Formula  Functional  Computed Eg [eV]
antifluorite Rb2O  PBEsol  1.48